Crystal	System	Theory	Remark	Vacuum-level shift upon adsorption (vs. the adsorbate-free surface) [eV]
α-cristobalite SiO₂(101) with 4.9 Q³ silanols/nm²	intact adsorbed ScCp3, 0.61 nm⁻² coverage	r2SCAN on r2SCAN+rVV10 geometries	partly dissociated, with a bond stretched by over 18%	0.01